Computed values

1. EuAl2 (Fd-3m): DFT (r2SCAN) states at the Fermi level per eV per atom of its element (Eu 5d) 0.60, states at the Fermi level per eV per atom of its element (Eu 4f) 0.83, states at the Fermi level per eV per atom of its element (Al 3p) 0.32
2. La2Zn3Ga5 (Ibam): DFT (r2SCAN) states at the Fermi level per eV per atom of its element (La 5d) 0.37, states at the Fermi level per eV per atom of its element (La 4f) 0.092, states at the Fermi level per eV per atom of its element (Zn 3d) 0.010, states at the Fermi level per eV per atom of its element (Ga 4s) 0.039, states at the Fermi level per eV per atom of its element (Ga 4p) 0.21
3. Sc$_2$IrPt$_3$Sn$_4$ (P$\bar{4}$m2, #115): DFT (r2SCAN) states at the Fermi level per eV per atom of its element (Sc 3d) 1.33, states at the Fermi level per eV per atom of its element (Pt 5d) 0.20, states at the Fermi level per eV per atom of its element (Ir 5d) 0.44, states at the Fermi level per eV per atom of its element (Sn 5s) 0.044, states at the Fermi level per eV per atom of its element (Sn 5p) 0.32
4. Cs$_2$TlTeSe (P2$_1$/m, #11): r²SCAN+rVV10 states at the Fermi level per eV per atom of its element (Tl 6s) 0.16, states at the Fermi level per eV per atom of its element (Tl 6p) 0.074, states at the Fermi level per eV per atom of its element (Te 5s) 0.014, states at the Fermi level per eV per atom of its element (Te 5p) 0.26, states at the Fermi level per eV per atom of its element (Se 4p) 0.13
5. La$_{12}$Ni$_6$Ga (Im$\bar{3}$, #204): DFT (r2SCAN) states at the Fermi level per eV per atom of its element (La 5d) 1.00, states at the Fermi level per eV per atom of its element (La 4f) 0.11, states at the Fermi level per eV per atom of its element (Ni 3d) 0.25, states at the Fermi level per eV per atom of its element (Ga 4s) 0.047, states at the Fermi level per eV per atom of its element (Ga 4p) 0.41
6. FeCuZn$_3$ (P2$_1$/m, #11): DFT (r2SCAN) states at the Fermi level per eV per atom of its element (Fe 3d) 0.76, states at the Fermi level per eV per atom of its element (Cu 3d) 0.074, states at the Fermi level per eV per atom of its element (Zn 3d) 0.008
7. CaZn6 (Pnma): DFT (r2SCAN) states at the Fermi level per eV per atom of its element (Ca 3d) 0.38, states at the Fermi level per eV per atom of its element (Zn 3d) 0.006
8. ScHf$_3$Rh$_4$ (Pmmm, #47): DFT (r2SCAN) states at the Fermi level per eV per atom of its element (Sc 3d) 0.48, states at the Fermi level per eV per atom of its element (Hf 5d) 0.70, states at the Fermi level per eV per atom of its element (Rh 4d) 0.53
9. Rh2ZnSi (P4/mmm): DFT (r2SCAN) states at the Fermi level per eV per atom of its element (Rh 4d) 0.41, states at the Fermi level per eV per atom of its element (Zn 3d) 0.009, states at the Fermi level per eV per atom of its element (Si 3p) 0.19
10. Y$_2$SnS (R3m, #160): DFT (r2SCAN) states at the Fermi level per eV per atom of its element (Y 4d) 0.78, states at the Fermi level per eV per atom of its element (Sn 5s) 0.018, states at the Fermi level per eV per atom of its element (Sn 5p) 0.38, states at the Fermi level per eV per atom of its element (S 3p) 0.046
11. Nb$_3$B$_4$ (Immm, #71): DFT (r2SCAN) states at the Fermi level per eV per atom of its element (Nb 4d) 0.54, states at the Fermi level per eV per atom of its element (B 2p) 0.067
12. Ni$_2$PtP (Cmcm, #63): DFT (r2SCAN) states at the Fermi level per eV per atom of its element (Ni 3d) 0.44, states at the Fermi level per eV per atom of its element (Pt 5d) 0.22, states at the Fermi level per eV per atom of its element (P 3p) 0.21